When Nb5 P6 Ta1 in Imm2, orthorhombic (-2.4% biaxial strain in the (010) plane) is calculated with r²SCAN, the electronic density of states near the Fermi level (within about 0.4 eV) is 0.198 states/eV per atom. We ran r²SCAN on Al3 B5 P8 in P3m1, trigonal and found that its electronic density of states near the Fermi level (within about 0.4 eV) is 0.190 states/eV per atom.